| crystal | symmetry | case | method | remark | result | expt. |
|---|---|---|---|---|---|---|
| geikielite (MgTiO3) | R-3 | +2% biaxial strain in the (0001) plane | DFT-PBE | - | out-of-plane strain normal to (0001) -1.212 % | - |
| 4H-SiC | P6_3mc | biaxial ε_∥ = +2.4%, (0001) plane | DFT-PBE | - | ε(0) 10.8 | SiC (4H, P63mc): static permittivity = 10 (298 K, undoped) |
| sinoite (Si2N2O) | - | -1% uniaxial strain parallel to [100] | DFT-PBE | without LO-TO splitting | top zone-centre optical mode 1056 cm-1 | - |
| Zr3TiS5Se3 | P3m1 | - | rVV10 | doubtful: the gap is so narrow that the bands may be inverted | CBM effective mass 0.90 m₀ | - |
| rock-salt AlN | - | biaxial ε_∥ = +1.6%, (111) plane | PET-MAD-S 1.6 (machine-learned potential) | - | strain energy per atom 7.974 meV/atom; direction-averaged in-plane stress σ_ip (positive for tension) 9.587 GPa | - |
| PbO | - | sheet, +2% uniaxial strain along a shortest lattice vector | rev-vdW-DF2 | - | conduction band minimum below the vacuum level 2.17 eV | - |
| Sc3InGaN5 | I4mm | - | PET-OMAD-S (machine-learned potential) | - | lowest zone-centre optic mode frequency (negative when imaginary) -47.84 cm-1 | - |
| LaSrAlTiO6 | F-43m | - | SevenNet-0 (machine-learned potential) | - | V/N 11.6 Å³/atom | - |
| ordered Ge0.75Si0.25 | P3m1 | - | DFT-PBEsol | without LO-TO splitting | top zone-centre optical mode 398 cm-1 | - |
| Cd2WMoO8 | P2 | +1.2% uniaxial strain parallel to [001] | hybrid DFT (HSE06) | - | theoretical lowest direct bandgap 3.921 eV | - |
| NbSnTe4 | P3m1 | - | rVV10 | - | cell length a 3.959 Å; c-axis length 13.80 Å; volumetric mass density 6.400 g/cm³; mean distance to the closest neighbouring atom 2.928 Å; minimum first-shell coordination distance d_min of Te 2.880 Å; distance from Te to its farthest first-shell neighbor 2.980 Å | - |
| Mg2CdZnSe4 | Pm | +2% uniaxial strain parallel to [100] | DFT-PBE | - | theoretical band gap 1.40 eV | - |
| Zr2Sn3Se10 | C2/m | - | PBE+D3(BJ) | - | cell length a 13.84 Å; b-axis length 3.790 Å; c-axis length 14.52 Å; volumetric mass density 5.827 g/cm³; mean distance to the closest neighbouring atom 2.704 Å; angle β between the conventional lattice vectors a and c 96.21 ° | - |
| LiNbO3-type MnSnO3 | - | biaxial ε_∥ = +2%, (0001) plane | DFT-PBEsol | - | cell length a 5.470 Å; c-axis length 13.77 Å; volumetric mass density 6.188 g/cm³; mean distance to the closest neighbouring atom 2.077 Å; minimum first-shell coordination distance d_min of Sn 2.075 Å; distance from Sn to its farthest first-shell neighbor 2.144 Å | - |
| RbH | P6_3/mmc | - | PET-MAD-S 1.6 (machine-learned potential) | - | lowest zone-centre optic mode frequency (negative when imaginary) 52.57 cm-1 | - |
| Hf2ZrTiO8 | P2/m | under uniaxial strain of +1.5% in the [001] direction, other dimensions fixed | hybrid DFT (HSE06) | - | theoretical lowest direct bandgap 3.922 eV | - |
| Cs2AgAuI3Cl3 | Amm2 | Amm2-type order, 33% pairs of dissimilar atoms | DFT-PBE | - | volumetric mass density 4.547 g/cm³; mean distance to the closest neighbouring atom 2.791 Å; cell length a 11.61 Å; b-axis length 11.40 Å; c-axis length 11.67 Å | - |
| HfZrCN | R3m | biaxial ε_∥ = -0.75%, (0001) plane | DFT-PBEsol | - | DOS near E_F (about ±0.2 eV) 0.241 states/eV per atom; Fermi-surface average of v_F 8.467 10⁵ m/s; strain energy per atom 2.274 meV/atom; direction-averaged in-plane stress σ_ip (positive for tension) -4.155 GPa | - |
| Li2ZnOSe | P4/mmm | -1.2% uniaxial strain parallel to [100] | DFT-PBE | - | lowest zone-centre optic mode frequency (negative when imaginary) -30.36 cm-1 | - |
| CoMoS2Se2 | - | 2D sheet, uniaxial ΔL/L_0 = +3% along the in-plane direction orthogonal to a shortest lattice vector | DFT-PBE | - | DOS near E_F (about ±0.2 eV) 0.519 states/eV per atom; near-E_F spin polarization 61.99 %; largest local spin magnetic moment μ_spin 0.798 μB; strain energy per atom 5.373 meV/atom; σ_2D (uniaxial, tensile positive) 1.926 N/m | - |
| Bi2InSbTe6 | R3m | biaxial ε_∥ = -2.4%, (0001) plane | PBE+D3(BJ) | - | out-of-plane strain normal to (0001) 2.705 % | - |
| Co4GeSi3 | P21 | +1.5% uniaxial strain along [001] | GFN1-xTB (tight binding) | - | strain energy per atom 1.457 meV/atom; stress along the uniaxial loading direction (positive for tension) 2.637 GPa | - |
| W5GeSi2 | Ima2 | biaxial ε_∥ = +2.4%, (100) plane | vdW-DF2 | - | theoretical band gap 0.00 eV | - |
| MgLi2 | Fd-3m | +2% biaxial strain in the (001) plane | DFT-PBEsol | - | theoretical band gap 0.00 eV | - |
| Ir4CoCu4Al7 | Cmm2 | biaxial ε_∥ = -1.5%, (100) plane | DFT (LDA) | - | V/N 12.6 Å³/atom | - |
| Ta4B3 | R3m | - | PET-OMAD-S (machine-learned potential) | - | c44 45.52 GPa; Poisson's ratio ν_H in the Hill approximation 0.352; polycrystalline longitudinal sound velocity 4.802 km/s; isotropic aggregate V_S 2.293 km/s; θ_D from the mean sound velocity 325.9 K | - |
| Au2In | P6_3/mmc | - | rev-vdW-DF2 | - | V/N 19.2 Å³/atom | - |
| YCoWO6 | P-31c | - | DFT (r2SCAN) | - | magnetic moment 0.00 μB per atom | - |
| ZrTiN2 | R-3m | - | RPBE | - | DOS near E_F (about ±0.2 eV) 0.408 states/eV per atom; Fermi-surface average of v_F 6.579 10⁵ m/s | - |
| NiCoIrAl3 | P4mm | - | DFT (r2SCAN) | - | DOS near E_F (about ±0.2 eV) 0.296 states/eV per atom; near-E_F spin polarization 20.08 %; largest local spin magnetic moment μ_spin 0.853 μB | - |
| Ni2In3 | P-3m1 | - | DFT-PBE | - | DOS near E_F (about ±0.2 eV) 0.356 states/eV per atom | - |
| Ti2ZrSnO8 | I-4 | under uniaxial strain of +2.4% in the [001] direction, other dimensions fixed | DFT-PBEsol | - | mean distance to the closest neighbouring atom 1.896 Å; minimum first-shell coordination distance d_min of Ti 1.845 Å; distance from Ti to its farthest first-shell neighbor 1.865 Å | - |